DFT results

Ca(111) on ZrC(110) (rock salt structure) | r2SCAN+rVV10 | interfacial distance 1.99 angstrom
cubic InP(110)/orthorhombic NdScO3(001) junction | r2SCAN+rVV10 | work of separation 1.33 J/m2 | closest atomic contact across the interface 2.15 angstrom | potential step due to the interface dipole 1.36 eV
In0.1875Ga0.8125Sb–InAs heterointerface, pseudomorphic on InAs(001) | HSE06 with spin–orbit coupling | conduction band offset (InAs relative to In0.1875Ga0.8125Sb) -0.811 eV | valence band offset (In0.1875Ga0.8125Sb relative to InAs) 0.672 eV | calculated energy gap of In0.1875Ga0.8125Sb 0.439 eV | calculated energy gap of InAs 0.300 eV
O as an interstitial at the interface of TiSi(111) on Si(001), 1.12×10¹⁴ per cm² | HSE06 (remark: another sort of site lies lower; this method puts another site lower; an idealized interface; the same calculation in r2SCAN failed its lab check) | Schottky barrier height for electrons, φ_Bn 0.54 eV | p-type SBH 0.61 eV
MgS0.625Se0.375–MgS0.8125Se0.1875 heterointerface, pseudomorphic on MgS0.8125Se0.1875(110) | HSE06 with spin–orbit coupling | conduction band offset (MgS0.8125Se0.1875 relative to MgS0.625Se0.375) -0.010 eV | valence band offset (MgS0.625Se0.375 relative to MgS0.8125Se0.1875) 0.171 eV | calculated energy gap of MgS0.625Se0.375 3.940 eV | calculated energy gap of MgS0.8125Se0.1875 4.102 eV
Al0.25Ga0.75N/Al0.125Ga0.875N on AlN(0001) | HSE06 with spin–orbit coupling (remark: this method failed a lab check: barrier for holes) | valence band offset (Al0.25Ga0.75N relative to Al0.125Ga0.875N) -0.118 eV
rutile-type ZnF2(110)–Ag(001) interface | r2SCAN+rVV10 | interfacial distance 1.99 angstrom
rhombohedral trifluoride-type AlF3(11−20)–CuAu(101) interface | r2SCAN+rVV10 with HSE06 band edges | electron injection barrier 1.86 eV